Au6AgSn8 [R-3], (10-11) surface, 13.1 Å film / rev-vdW-DF2 (remark: doubtful: it includes the strain energy of another functional's geometry) / surface formation energy 0.52 J/m2
Y3ScIn4 [P4/mmm, tetragonal], (110) face, 7.7-Å-thick slab / AM05 (remark: doubtful: it includes the strain energy of another functional's geometry) / surface formation energy 1.09 J/m2
Mg3MoN4 [C2/m, monoclinic], (110) face, 11.2-Å-thick slab / SevenNet-l3i5+D3(BJ) (machine-learned potential) / surface formation energy 1.82 J/m2
Mg4ZnSn3 [P4/mmm, tetragonal], (110) face, 6.8-Å-thick slab / PET-OMAD-S (machine-learned potential) / surface formation energy 0.59 J/m2
Ga6PAs5 [Cm, monoclinic], (010) face, 6.0-Å-thick slab / PBEsol / surface formation energy 0.75 J/m2
ordered In0.5Ga0.5As [Amm2, orthorhombic], (110) face, 8.7-Å-thick slab / HSE06 (remark: doubtful: it includes the strain energy of another functional's geometry) / surface formation energy 0.32 J/m2
Y2Rh2Au [P4/mbm, tetragonal], (100) face, 3.6-Å-thick slab / PBEsol / surface formation energy 1.48 J/m2
Co2ZnAl3 [P4/mmm, tetragonal], (110) face, 8.1-Å-thick slab / N12 (remark: doubtful: it includes the strain energy of another functional's geometry) / surface formation energy 1.78 J/m2
MgZn2S2Se [Imm2, orthorhombic], (010) face, 11.8-Å-thick slab / LDA (remark: doubtful: it includes the strain energy of another functional's geometry) / surface formation energy 0.60 J/m2
K2ThAu2Te4 [C2/m], (010) surface, 9.1 Å film / PBEsol / surface formation energy 0.61 J/m2
FeRhNi2 [I4/mmm, tetragonal], (100) face, 8.9-Å-thick slab / PET-OMat-S (machine-learned potential) / surface formation energy 2.30 J/m2
AgInBi [F-43m, cubic], (110) face, 4.8-Å-thick slab / PET-OMAD-S (machine-learned potential) / surface formation energy 0.50 J/m2
InNiO3 [R3c, rhombohedral], (11-20) face, 7.8-Å-thick slab / HISS (remark: doubtful: it includes the strain energy of another functional's geometry) / surface formation energy 1.01 J/m2
PtZn3 [I4/mmm], (100) surface, 7.5 Å film / r2SCAN+SOC (remark: doubtful: it includes the strain energy of another functional's geometry) / surface formation energy 1.49 J/m2
MoRhCo2 [P3m1, trigonal], (11-20) face, 8.0-Å-thick slab / SOGGA (remark: doubtful: it includes the strain energy of another functional's geometry) / surface formation energy 2.81 J/m2
Mg2Nb2O7 [C2/m], (010) surface, 4.4 Å film / r2SCAN / surface formation energy 0.83 J/m2
FePtCu2 [I-4m2], (100) surface, 5.5 Å film / HSE06 (remark: doubtful: it includes the strain energy of another functional's geometry) / surface formation energy 1.64 J/m2
PtAu [Cmmm, orthorhombic], (100) face, 6.9-Å-thick slab / EAM (force field) / surface formation energy 1.64 J/m2
BaTlAs [P3m1, trigonal], (11-20) face, 4.6-Å-thick slab / PBEsol / surface formation energy 0.51 J/m2
SrMgPd2 [R-3m, rhombohedral], (11-20) face, 4.5-Å-thick slab / PET-MAD-S 1.6 (machine-learned potential) / surface formation energy 1.00 J/m2
WIr2Al [P4/mmm, tetragonal], (110) face, 8.0-Å-thick slab / PET-MAD-S 1.6 (machine-learned potential) / surface formation energy 3.03 J/m2
MgO [P6_3mc, hexagonal], (11-20) face, 8.1-Å-thick slab / HISS (remark: doubtful: it includes the strain energy of another functional's geometry) / surface formation energy 1.49 J/m2; vs expt.: MgO (phase not stated): surface energy = 1.2 J/m² (single crystal, 77 K, approximate mean effective surface energy to initiate cleavage, pre-cracked and tested at -196 C, double-cantilever beam cleavage)
VPd2Cu [P4/mmm, tetragonal], (110) face, 9.6-Å-thick slab / r2SCAN / surface formation energy 1.93 J/m2
ScRh6Ga5 [Cmmm, orthorhombic], (010) face, 19.2-Å-thick slab / HISS (remark: doubtful: it includes the strain energy of another functional's geometry) / surface formation energy 1.66 J/m2
LaYRuCu [F-43m, cubic], (110) face, 4.9-Å-thick slab / SevenNet-l3i5 (machine-learned potential) / surface formation energy 0.41 J/m2
ordered W0.5Mo0.5GeSi [Amm2, orthorhombic], (010) face, 9.2-Å-thick slab / r2SCAN / surface formation energy 2.04 J/m2
scheelite-type CaMoO4, (001) face, 5.7-Å-thick slab / PET-MAD-S 1.6 (machine-learned potential) / surface formation energy 0.52 J/m2
HgSbTeI [Cm], (010) surface, 4.2 Å film / PET-OMat-S (machine-learned potential) / surface formation energy 0.12 J/m2
RuPSe [P2_1/c, monoclinic], (010) face, 11.8-Å-thick slab / r2SCAN+D3(BJ)-ATM / surface formation energy 1.47 J/m2
AlBAs2 [P-4m2, tetragonal], (100) face, 5.5-Å-thick slab / r2SCAN / surface formation energy 0.98 J/m2
PrSn2 [Cmmm, orthorhombic], (100) face, 4.5-Å-thick slab / MACE-MPA-0 (machine-learned potential) / surface formation energy 0.74 J/m2
CaZnO2 [P3_121, trigonal], (10-10) face, 15.7-Å-thick slab / HSE06 / surface formation energy 0.98 J/m2